Calculated properties

Q: What does LAK give for CaMg2Ga2 in I4/mmm, tetragonal?
A: The electronic DOS in a window of about ±0.2 eV centered on the Fermi energy is 0.448 states/eV per atom.

Q: What does DFT-PBEsol give for InAl3P2As2 in P-4m2, tetragonal (under uniaxial strain of +2% in the [110] direction, other dimensions fixed)?
A: The E_strained − E_unstrained is 3.077 meV atom⁻¹ and the axial stress under uniaxial loading (tensile positive) is 2.180 GPa.

Task: estimate the DFT-PBEsol result for ZrPbO4 in I41md (remark: doubtful).
Answer: direction-averaged optical dielectric constant 6.225 and n_avg (long-wavelength limit, mean over directions) 2.495

Q: What does DFT-PBEsol give for YIn in Cmcm?
A: The formation enthalpy is -0.52 eV atom⁻¹.

Q: What does DFT-r2SCAN give for YO2 in C2/m?
A: The direction-averaged optical dielectric constant is 3.880 and the n_avg (long-wavelength limit, mean over directions) is 1.970.

Task: estimate the DFT-PBEsol result for ZrTi in P-6m2, hexagonal (3/3 SL).
Answer: electronic DOS in a window of about ±0.4 eV centered on the Fermi energy 1.312 states/eV per atom, unscreened plasma energy averaged over polarisation directions 3.142 eV, in-plane Drude plasma frequency 3.463 eV, Drude plasma frequency for light polarized along c 2.370 eV, orientation-averaged ρλ product 17.33 10⁻¹⁶ Ω m² and ρλ figure of merit for basal-plane transport 14.86 10⁻¹⁶ Ω m²

Q: What does WC give for CsBeAs in P4/nmm, tetragonal?
A: The CBM effective mass is 0.15 m_0.

Task: estimate the DFT-HSE06 result for HfIrCuAl in Imm2, orthorhombic.
Answer: cell volume per atom 15.4 A^3/atom

Q: What does SOGGA11-X give for SrBr3 in P-1?
A: The theoretical band gap is 4.25 eV.

Q: What does DFT-PBEsol give for CaAu2AgZn2 in P-3m1?
A: The bulk modulus B is 76 GPa.

Q: What does DFT-HSE06 give for Ba2CaRuSe6 in I4/m, tetragonal (remark: doubtful)?
A: The theoretical band gap is 0.86 eV.

Task: estimate the HISS result for FePtNi10 in C2/m, monoclinic (uniaxial [010] strain of -2.4%).
Answer: cell volume per atom 11.7 A^3/atom

Q: What does MACE-MPA-0 (machine-learned potential) give for Cu5Al in Cmmm, orthorhombic (in the unit cell of Ni5Al) (remark: without LO-TO splitting)?
A: The highest phonon wavenumber at q = 0 (without LO–TO splitting) is 344 cm⁻¹.

Q: What does optB88-vdW give for Cr3WSb8 in P422, tetragonal?
A: The magnetization M is 0.74 μ_B/atom.

Q: What does AFQMC give for SrBrI in C2/m?
A: The atomization energy per atom is 3.691 eV atom⁻¹.

Q: What does MACE-MPA-0 (machine-learned potential) give for CaTlO6I in P312, trigonal?
A: The cell volume per atom is 14.7 A^3/atom.

Q: What does DFT-r2SCAN give for In2O3 in Pbcn, orthorhombic (under uniaxial strain of +1.5% in the [010] direction, other dimensions fixed)?
A: The theoretical minimum direct band gap is 1.467 eV.
Experimentally, unstrained In2O3 (cubic, Ia-3) has a band gap of 2.8 eV.

Q: What does rev-vdW-DF2 give for Al2InGaPSb3 in Amm2 (remark: doubtful: it includes the strain energy of another functional's geometry)?
A: The formation enthalpy is -0.12 eV atom⁻¹.

Q: What does DFT-r2SCAN give for CdZn3SeTe3 in Amm2, orthorhombic (under biaxial strain of +1% in the (010) plane, other dimensions fixed) (remark: doubtful)?
A: The static relative permittivity is 10.8.

Task: estimate the DFT (LDA) result for Nb3Mo5 in P-4m2, tetragonal.
Answer: electronic DOS in a window of about ±0.2 eV centered on the Fermi energy 0.559 states/eV per atom

Q: What does DFT-r2SCAN give for In2Te in R-3m, rhombohedral (at p = 2 GPa)?
A: The electronic DOS in a window of about ±0.2 eV centered on the Fermi energy is 0.330 states/eV per atom.

Task: estimate the DFT-PBEsol result for Zn2GaPN4 in I-4, tetragonal ((001) in-plane biaxial strain of +2%).
Answer: cell volume per atom 10.7 A^3/atom

Q: What does vdW-DF give for LaAgNiZn in R3m, rhombohedral?
A: The electronic DOS in a window of about ±0.2 eV centered on the Fermi energy is 0.643 states/eV per atom and the avg. Fermi velocity vF is 4.470 10⁵ m/s.

Task: estimate the DFT-PBEsol result for LaRhGe in I41md, tetragonal.
Answer: cell volume per atom 22.0 A^3/atom